Simulation summary

According to rev-vdW-DF2, orthorhombic ordered In₀.₅Al₀.₅As₀.₅Sb₀.₅ (space group P222₁, no. 17) has a cell volume per atom of 29.2 Å^3/atom. At the HLE17 level, trigonal ordered CuGaS₁.₅Te₀.₅ (space group P3m1, no. 156) shows a theoretical band gap of 0.00 eV. At the DFT (PBEsol) level, CaBi2O6 (space group P-31m) shows a lowest zone-center optical phonon frequency (negative if imaginary) of 72.31 cm⁻¹. According to r2SCAN+D3(BJ), monoclinic Pt₃TeS₅ (space group Cm, no. 8) has a cell volume per atom of 19.8 Å^3/atom. According to DFT (PBEsol), tetragonal ordered CsMgP₀.₅As₀.₅ (space group P4mm, no. 99) has a ΔEf of -0.67 eV/atom. According to rVV10, trigonal WNb₂S₂Se₄ (space group P3m1, no. 156) has a lowest zone-center optical phonon frequency (negative if imaginary) of 21.54 cm⁻¹. According to DFT (LDA), Ge2Sn4Se5Te (space group P3m1) has a cell volume per atom of 25.0 Å^3/atom. At the hybrid DFT (HSE06) level, tetragonal TaIrAuNi (space group I4̄m2, no. 119) shows a cell volume per atom of 14.6 Å^3/atom. At the DFT (PBEsol) level, orthorhombic LiTiZnGa (space group Pmmm, no. 47) (remark: without LO-TO splitting) shows a highest optical phonon frequency at Γ of 395 cm⁻¹. According to PET-MAD-S 1.6 (machine-learned potential), Ca2Zn4SiGe3 (space group Amm2) has a maximum zone-centre vibrational frequency of the computational cell of 345.4 cm⁻¹. At the SevenNet-0 (machine-learned potential) level, cubic VPd₃ (space group Pm3̄m, no. 221) (+1.6% biaxial strain in the (111) plane) (remark: not the ground state; without LO-TO splitting) shows a highest optical phonon frequency at Γ of 178 cm⁻¹. At the DFT (LDA) level, rhombohedral SrBi₂SnO₆ (space group R3, no. 146) (remark: doubtful: it includes the strain energy of another functional's geometry) shows a ΔEf of -2.04 eV/atom. According to r2SCAN+rVV10, orthorhombic Y₂Ru₂Zn (space group Immm, no. 71) (+2.4% shear strain between [010] and [100]) has a theoretical band gap of 0.00 eV. At the DFT (PBEsol) level, tetragonal Cu₅PdSn₂ (space group I4/mmm, no. 139) shows a cell volume per atom of 14.2 Å^3/atom. At the optB88-vdW level, rhombohedral Ga₇P₂N₂Sb₃ (space group R3m, no. 160) shows a theoretical band gap of 0.00 eV. At the MACE-MPA-0 (machine-learned potential) level, cubic Sr₂ZrAlO₆ (space group Fm3̄m, no. 225) shows a bulk modulus B0 of 145 GPa. According to LDA+SOC, LiIn2AsTe2 (space group I-4m2) has a CBM effective mass of 0.06 m₀. At the rVV10 level, W4Se5STe2 (space group P1) shows a lowest zone-center optical phonon frequency (negative if imaginary) of 81.20 cm⁻¹. According to DFT (PBEsol), tetragonal ordered Sr₂Zn₀.₅Mg₀.₅ (space group P4/mmm, no. 123) has a lowest zone-center optical phonon frequency (negative if imaginary) of 41.76 cm⁻¹. At the rMS-RPBEl level, tetragonal CaYZn (space group I4mm, no. 107) shows a theoretical band gap of 0.00 eV. According to DFT (r2SCAN), monoclinic Rb₂CuAgZn₂Se₄ (space group C2/m, no. 12) (-2.4% uniaxial strain along [100], other dimensions held) has an average distance from each atom to its closest neighbor of 2.625 angstrom, a shortest Rb–X distance (X in the first shell) of 3.530 angstrom and a distance from Rb to its farthest first-shell neighbor of 4.492 angstrom. At the DFT (r2SCAN) level, MnRuAl (space group P4/nmm) shows a ΔEf of -0.18 eV/atom. According to DFT (r2SCAN), rhombohedral ordered Mg₀.₂Cd₀.₂Hg₀.₆S (space group R3m, no. 160) (remark: doubtful) has an average κL at room temperature of 1.503 W/mK, a κ_lat ⊥ c at room temperature of 1.913 W/mK, a c-axis κ_lat at room temperature of 0.684 W/mK and an isotopically pure lattice thermal conductivity κ_pure at room temperature, averaged over x, y and z of 1.524 W/mK. At the PET-OMAD-S (machine-learned potential) level, TaNb2W2Mo (space group Amm2) shows a ΔEf of -0.06 eV/atom. According to optB88-vdW, rock-salt indium monoarsenide has a DOS near EF (about ±0.2 eV) of 0.636 states/eV per atom and a mean Fermi velocity ⟨vF⟩ of 7.869 10⁵ m/s. At the DFT (PBEsol) level, trigonal CaTlO₆I (space group P312, no. 149) (remark: without LO-TO splitting) shows a highest optical phonon frequency at Γ of 671 cm⁻¹. According to DFT (PBEsol), monoclinic CuIn (space group C2/m, no. 12) has a ΔEf of 0.05 eV/atom. According to rVV10, tetragonal Al₄AsS₃ (space group I4/mmm, no. 139) (+3.6% uniaxial strain along [001]) has a theoretical band gap of 0.00 eV. According to TPSS, tetragonal La₂Zr₂O₅Se₂ (space group I4/mmm, no. 139) (at 6 GPa) has a theoretical band gap of 1.71 eV. At the DFT (PBEsol) level, monoclinic Au₂HgCl₂Br₂ (space group C2, no. 5) shows a reciprocal of the direction-averaged inverse hole effective mass of 1.607 m₀. According to PET-OMAD-S (machine-learned potential), wurtzite boron monophosphide (space group P6₃mc, no. 186) (+2.25% biaxial strain in the (11-20) plane, other dimensions held) has a strain-induced change in total energy of 14.98 meV per atom and an average in-plane stress (tensile positive) of 8.806 GPa. At the rev-vdW-DF2 level, orthorhombic KTl₂Br₃ (space group Immm, no. 71) shows a theoretical band gap of 2.81 eV.